According to r2SCAN, Ti2V2Si2C (Cm) (at 9 GPa) has a distance from Si to its farthest first-shell neighbor of 3.046 angstrom and a volume strain ε_V of -5.258 %.

At the r2SCAN level, C₃GeSi (Imm2) shows a distance from Si to its farthest first-shell neighbor of 1.912 angstrom.

According to r2SCAN, ordered Ge₅Sn₁.₅Si₀.₅C (Cm) (+2.4% uniaxial strain along [010]) has a distance from Si to its farthest first-shell neighbor of 2.022 angstrom and an avg. transverse strain ε_T of -0.543 %.

At the PBEsol level, Fe₁₄MnSi (Cmmm) (+2.25% uniaxial strain along [100]) shows a distance from Si to its farthest first-shell neighbor of 2.417 angstrom and an avg. transverse strain ε_T of -0.830 %.

At the r2SCAN level, IrPSi (Pmn2₁) (-0.75% biaxial strain in the (010) plane) shows a distance from Si to its farthest first-shell neighbor of 2.456 angstrom and an out-of-plane strain normal to (010) of 0.503 %.

At the PBEsol level, NiSi₄Ti₂Zr (Pm) (-3.6% biaxial strain in the (001) plane) shows a distance from Si to its farthest first-shell neighbor of 2.887 angstrom and an out-of-plane strain normal to (001) of 7.638 %.

According to r2SCAN, ordered NiSi₀.₂₅Ge₀.₇₅ (Pm) (-1.5% biaxial strain in the (010) plane) has a distance from Si to its farthest first-shell neighbor of 2.409 angstrom and an out-of-plane strain normal to (010) of 1.847 %.

According to r2SCAN, ordered Y₂Si₂.₅Ge₀.₅ (C2/m) (+1% uniaxial strain along [001]) has a distance from Si to its farthest first-shell neighbor of 3.027 angstrom and an avg. transverse strain ε_T of -0.214 %.

According to r2SCAN, Y6PbGe3Si4 (P1) (-4.5% biaxial strain in the (001) plane) has a distance from Si to its farthest first-shell neighbor of 2.400 angstrom and an out-of-plane strain normal to (001) of 3.652 %.

At the HSE06 level, Na4MgSi2Se6 (C2) (-2% uniaxial strain along [100]) shows a distance from Si to its farthest first-shell neighbor of 2.305 angstrom and an avg. transverse strain ε_T of 0.482 %.

According to r2SCAN+D3(BJ), CuO₃Si (Pmma) (-0.8% biaxial strain in the (001) plane) (remark: not the ground state) has a distance from Si to its farthest first-shell neighbor of 1.658 angstrom and an out-of-plane strain normal to (001) of 1.030 %.

According to r2SCAN, ZnSiO3 (Ibam) (+2% uniaxial strain along [001]) has a distance from Si to its farthest first-shell neighbor of 1.635 angstrom and an avg. transverse strain ε_T of -1.015 %.